DFT results

| compound | space group | case | functional | remark | result |
|---|---|---|---|---|---|
| a-InGaO (In:Ga = 1:2) | - | O atom (bonded to 1 In and 2 Ga; to 2 In and 1 Ga without the defect; 1.58 Å from the defect) at an O vacancy (charge +2; the missing O was bonded to 1 In and 3 Ga; nearest metals Ga at 1.8 Å, Ga at 2.3 Å, In at 2.8 Å, Ga at 3.2 Å and Ga at 3.5 Å) | LAK on r2SCAN geometries | such values missed their lab check; a learned potential made the glass | C_Q (e²qQ/h) of ¹⁷O 6.08 MHz |
| zinc-blende ZnS(110), with one H₂S for each top Zn, a third of them split into SH and H | - | reaction S-H* + Si2Cl6 → S-Si(SiCl3)Cl2* + HCl (first ligand exchange; SiCl3 = trichlorosilyl), surface cell area 1.22 nm² | r2SCAN+rVV10 | the reference surface relaxed to a lower form | new Si-S bond length in the product 2.07 Å |
| monoclinic As2Se3 | P21/c | Bi on Se's site, on the 4e site with 2 As neighbours at a mean 2.45 Å | r2SCAN+rVV10 with HSE06 band edges | a charge may not be stable; this method missed its lab check | highest stable charge q 3 e |
| wurtzite AlN | - | vacancy–scandium defect pair (V_N–Sc_Al), charge +2, spin 1/2, about Cs symmetry, nucleus: Sc with 3 N at 2.01 to 2.06 Å, part of the defect and with the most spin | hybrid DFT (HSE06) | not checked against measurements | e²qQ/h of ⁴⁵Sc -29.1 MHz; nuclear quadrupole coupling asymmetry η 0.27 |
| initially bare hexagonal La2O3(0001), after replacing 7.5 O per nm² by 2 F each | - | reaction O(surface) + F2(g) → 2 F(surface) + 1/2 O2(g), 1.20 nm² cell | RPBE//r2SCAN+rVV10 | not checked against measurements; a rebuilt layer, which a real surface needn't reach | integral reaction energy at this coverage, averaged from zero coverage -5.90 eV |
| 3C-SiC | - | carbon–aluminum defect pair (C_Si–Al_Si), 3C polytype, charge 0, spin 1/2, about Cs symmetry, nucleus: Si with 4 C at 1.88 to 1.93 Å, 3.31 Å from the atom with the most spin, mean of 2 alike | r2SCAN on HSE06 geometries | - | atomic spin population (Voronoi partitioning) -0.002 electrons |
| wurtzite ZnO | - | vacancy–lithium defect pair (V_O–Li_Zn), charge 0, spin 1/2, about Cs symmetry, nucleus: Li with 3 O at 1.88 Å, part of the defect, 3.56 Å from the atom with the most spin | hybrid DFT (HSE06) | this charge is never the stable one | ⁷Li isotropic hyperfine coupling constant 1.76 MHz; anisotropic ⁷Li hyperfine constant b (A∥ = a + 2b) 1.01 MHz; e²qQ/h for ⁷Li -0.41 MHz; nuclear quadrupole coupling asymmetry η 0.11; atomic spin population (Voronoi partitioning) 0.050 electrons; site-projected net spin of p character (PAW sphere) 0.001 electrons |
| clean Mo(110) | - | band of the umbrella of CH3 bonded to three Mo (mixed with the antisymmetric deformation of CH3 bonded to three Mo; one mode per cell) at the reacting site after the step GaMe3 → GaMe2* + Me*, 1.1 nm² supercell | r2SCAN+rVV10 | such values missed their lab check in r2SCAN+rVV10; the product may have lower forms | ω_harm 1243 1/cm; harmonic wavenumber after deuteration (H → D) 919 1/cm |
| 3-atom W cluster on the bare, p(2×2)-reconstructed Ge(100) surface with buckled dimers | - | lowest-energy structure found, surface reactions included | DFT (PBEsol) | the same calculation in r2SCAN+rVV10 missed its lab check; may include a change of the surface itself; an atom lies within the surface; it reacts with the surface, and a lower structure may well be missing | energy gain per atom on clustering of isolated adatoms (positive if clustering is favourable) -0.15 eV |
| TiC | Fm3̄m | vacancy-mediated migration of iridium, substitutional on the C site, paired with a C vacancy, chemical potentials limited by the elemental phases or spontaneous vacancy formation, competing compounds neglected | DFT (r2SCAN) | this method missed its lab check; diffusion in real samples may be far faster | activation energy for diffusion including vacancy formation in the titanium-rich limit 2.04 eV; activation energy for diffusion including vacancy formation in the carbon-rich limit 2.84 eV |
| hydroxylated (1̄11) face of monoclinic-phase HfO₂ bearing 2.3 terminal and 2.3 bridging OH groups per square nanometer | - | O atom (bonded to H and Si, and to Hf of the surface; donating an H bond to O) of intact adsorbed SiMe3(OH), adsorbate coverage of 0.76 per nm² | r2SCAN ΔSCF on r2SCAN+rVV10 geometries | not checked against measurements | core-level O 1s binding-energy shift (relative to O bonded to H and Si in gaseous SiMe3(OH)) -0.99 eV; initial-state part of the O 1s shift (relative to O bonded to H and Si in gaseous SiMe3(OH)) 0.84 eV; final-state (screening) part of the O 1s shift (relative to O bonded to H and Si in gaseous SiMe3(OH)) -1.83 eV |
| V_N–2H complex near the Si₃N₄/Si(001) interface | - | 3.7 Å into the a-Si₃N₄ from interface 1 | DFT (r2SCAN) | one site in one model; not checked against measurements | passivation energy gain relative to 2 free H atoms (positive = bound), for charge 0 both with and without the added atoms 4.22 eV |
| N_O near the a-HfO₂/a-In₃GaZn₂O₈ interface | - | site in the amorphous In₃GaZn₂O₈ film, 0.5 Å off interface 1, bonds to 1 gallium, 1 hafnium and 1 zinc | hybrid DFT (HSE06) | one site in one model; the glass itself may hold the carrier; includes a wider rearrangement of the stack; not converged with the cell's size; this method missed its lab check | ε(+5/0) − E_VBM, a-In₃GaZn₂O₈ 1.59 eV; (+5/0) charge transition level below the CBM of amorphous In₃GaZn₂O₈ 0.67 eV; ε(+5/0) − E_VBM, a-HfO₂ 1.99 eV; (+5/0) charge transition level below the CBM of amorphous HfO₂ 3.57 eV |
| a-InZnO (In:Zn = 1:5) | - | O atom (bonded to 1 In and 3 Zn; 2.96 Å from the defect) (the higher in shift of 2 such) at an O vacancy (charge +2; the missing O was bonded to 2 In and 2 Zn; nearest metals Zn at 2.3 Å, Zn at 2.4 Å, In at 2.4 Å, In at 2.7 Å and Zn at 2.9 Å) | DFT (r2SCAN) | not checked against measurements; a learned potential made the glass; without the cell's charged background, about 0.2 eV higher per unit of positive charge; with the core hole its sign may differ | initial-state O 1s core-level binding energy shift relative to the O average in the defect-free film 0.31 eV; initial-state ΔBE(O 1s) vs. the same atom without the defect 0.30 eV |
| 1T-SnS₂-monolayer-supported Zn2 cluster | - | energetically best arrangement flat on the substrate | r2SCAN+rVV10 | the flat form isn't level | closest Zn···Zn contact within the cluster 2.47 Å; min. distance to a surface sulfur atom 2.41 Å; Bader net charge on the supported cluster (positive = electron-deficient) 0.89 e; total Hirshfeld spin moment of the cluster 0.0 μB; adhesion energy relative to the free cluster frozen in its supported geometry (positive = bound) 1.24 eV |
| NbAs | I4₁md | freestanding 0.69 nm thick membrane with (100) surface orientation, made, thickness: 4 atomic layers, adsorbate: O (ordered, top side only), coverage: 2.4 atoms/nm² | RPBE on rescaled r2SCAN geometries | not checked against measurements | adsorption energy per O atom relative to ½ O₂ (negative = bound, no ZPE) -4.86 eV |
| a-InZnO (In:Zn = 2:1) | - | O atom (bonded to 3 In; 3.11 Å from the defect) at an O vacancy holding one H (charge +1; as H on metal; the missing O was bonded to 3 In and 1 Zn; nearest metals In at 2.1 Å, In at 2.2 Å, In at 2.5 Å, Zn at 2.7 Å and In at 3.6 Å) | DFT (r2SCAN) | not checked against measurements; a learned potential made the glass; includes a lasting rearrangement of the glass; without the cell's charged background, about 0.2 eV higher per unit of positive charge; with the core hole its sign may differ | initial-state O 1s core-level binding energy shift relative to the O average in the defect-free film -0.17 eV; initial-state ΔBE(O 1s) vs. the same atom without the defect -0.04 eV |
| amorphous In-Ga-Zn oxide (In:Ga:Zn = 5:1:6) | - | O atom (neighbours In at 2.08 Å (which has 5 O), In at 2.17 Å (5 O), In at 2.18 Å (5 O), In at 2.32 Å (6 O)), defect-free, quenched sample 6 | HSE06 ΔSCF on r2SCAN geometries | not checked against measurements; a learned potential made the glass | O 1s core-level binding energy shift relative to the O average in the defect-free film 0.33 eV |
| β-Si3N4(10-10) with 4.5 NH2 and 4.5 NH per nm² | - | O atom (in O2; bonded to O, and to Si of the surface; accepting an H bond from N) of reacted O3 (split into H2NO (with NH2 from the slab, with no bond to the surface) and O2 (on Si)), coverage 0.76 per nm² | PBEsol ΔSCF on r2SCAN+rVV10 geometries | its lab check passed, but had no case like this; other products may be lower; less sure, as electrons probably drifted into a level that the hole pulls down | O 1s binding energy (referenced to the vacuum level of the adsorbate-free surface, calibrated to one measured line) 536.99 eV |
| alpha-quartz GeO₂ | - | yttrium–yttrium defect pair (Y_Ge–Y_Ge), in the q = 0 charge state | DFT (r2SCAN) | - | Bader charge of one O atom 0.7 Å from the defect center -1.33 e; Bader charge of one Ge atom 2.1 Å from the defect center 2.48 e; Bader charge of one O atom 2.3 Å from the defect center -1.31 e; partial charge q from Bader analysis of one O atom 2.4 Å away from the defect center, the lower in signed value of 2 types there -1.29 e; Bader charge of one O atom 2.4 Å from the defect center (higher value of the 2 types at that distance) -0.74 e; Bader charge of one O atom 3.2 Å from the defect center -1.29 e |
| protolytic elimination of HF from GaF₂I + HI to form GaFI₂ in the gas phase | - | - | transition-state theory with Eckart tunneling on PBE0-D3(BJ)//ωB97X-D3(BJ) | the same calculation in ωB97M-V missed its lab check on rates; overstated, as the saddle lies below the reactants | log10 of the high-pressure-limit rate constant (cm³ molecule⁻¹ s⁻¹) at 100 °C -10.1; log10 of the high-pressure-limit rate constant (cm³ molecule⁻¹ s⁻¹) at 200 °C -10.7; log10 of the high-pressure-limit rate constant (cm³ molecule⁻¹ s⁻¹) at 300 °C -11.1; log10 of the high-pressure-limit rate constant (cm³ molecule⁻¹ s⁻¹) at 400 °C -11.3 |
| diffusion of the pair of substitutional Cl and a vacancy on Al sites along the Σ5 (310)[001] symmetric tilt grain boundary in L12 Al3Sc | - | - | RPBE | not checked against measurements; may depend on the cell's width | ΔE_m ([13̄0]) 2.14 eV; lowest-direction migration energy relative to bulk -0.09 eV; migration barrier in the easiest direction minus the bulk's, plus the segregation energy -2.20 eV |
| In-Ga-Zn oxide (amorphous, 5:1:3 metal atomic ratio) | - | Zn atom (bonded to 4 O; 3.39 Å from the defect) at an O vacancy holding one H (charge -1; as H on metal; the missing O was bonded to 1 In, 1 Ga and 1 Zn; nearest metals Zn at 1.5 Å, In at 2.1 Å, Ga at 2.5 Å, Zn at 3.3 Å and Zn at 3.4 Å) | DFT (r2SCAN) | not checked against measurements; a learned potential made the glass; it may ionize in a larger cell; metals trap two of the electrons, and in HSE06 such forms are almost never as stable as charge +1; without the cell's charged background, about 0.2 eV higher per unit of positive charge; with the core hole its sign may differ | initial-state Zn 1s core-level binding energy shift relative to the Zn average in the defect-free film 0.28 eV; initial-state ΔBE(Zn 1s) vs. the same atom without the defect -0.10 eV |
| bare Au(111) | - | ordered monolayer of the carboxylic acid C13H10O2 (R-COOH → RCOO* + ½ H2, R = biphenyl-4-yl), 3.92 molecules per nm², 2 per cell | optB88-vdW on rev-vdW-DF2 geometries | not checked against measurements; without the herringbone reconstruction | grafting energy per molecule from the vapour onto the ungrafted surface (favourable when negative) -0.60 eV |
| silicon vacancy (V_Si) near the interface of SiO₂ with (001)-oriented Si₀.₅Ge₀.₅ coherently strained to silicon | - | 4.9 angstroms inside the Si₀.₅Ge₀.₅ from interface 1, at a site with 2 Ge and 2 Si bonds | hybrid DFT (HSE06) | one site in one model | total spin magnetisation in charge state -2 0.00 μB; d_min(Si-Ge) across the vacancy, q = -2 2.69 Å |
| protolytic elimination of HCl from In(CH₃O)Cl₂ + CH₃OH to form In(CH₃O)₂Cl in the gas phase | - | - | ωB97X-D3(BJ) | - | length of the first reactant's indium–chlorine bond undergoing reaction 2.30 Å; MBO(In–Cl) for the reacting bond in the first reactant 1.03; q_Hirshfeld(In) in the first reactant 0.72 e; length of the reacting H–O bond in the second reactant 0.96 Å; MBO of the reacting H–O bond in reactant 2 0.98 |
| Pca2₁ HfO₂ with 12.5% V on cation sites and 6.25% N on anion sites | - | stress-free, Hf₂₈V₄O₆₀N₄ SQS supercell, one configuration | r2SCAN+rVV10 | not checked against measurements | B_H 180 GPa; G_H 87 GPa |
| Pca2₁ Hf₀.₅Zr₀.₅O₂ with 6.25% Al on cation sites and 3.12% H on anion sites | - | stress-free, Hf₁₅Zr₁₅Al₂O₆₂H₂ SQS supercell, one configuration | hybrid DFT (HSE06) | not checked against measurements | a 5.261 Å; b-axis lattice constant 5.018 Å; lattice constant c 5.045 Å |
| InMe3 adsorbed on bare Cu(110) | - | coverage 0.93 per nm², reacted: split into InCH3 (on Cu) and 2 × CH3 (on Cu), 2 In-C bonds opened | vdW-DF2 | - | min. d(C–Cu), adsorbate C to surface Cu 2.10 Å |
| Hf₀.₅Zr₀.₅O₂ in space group Pca2₁ (No. 29) | - | (011)-oriented film at 0% biaxial strain, single Hf₁₆Zr₁₆O₆₄ special quasirandom structure | r2SCAN+rVV10 | - | average polar anion displacement relative to the fluorite structure 0.287 Å |
| bilayer of H-MoSTe (S-Mo-Te from the bottom) on H-MoSTe (Te-Mo-S from the bottom) in AbA BcB stacking | - | stacking sequence read from the bottom up, capital letters denote anions | HSE06 on r2SCAN+rVV10 geometries | not checked against measurements | theoretical energy band gap 0.7 eV |
| calcium-doped wurtzite ZnS (4.17% of cation sites) | - | stress-free, Zn₄₆Ca₂S₄₈ SQS supercell, one configuration | DFT (r2SCAN) | not checked against measurements | longitudinal bulk acoustic wave velocity along the c axis, open circuit 5.81 km/s |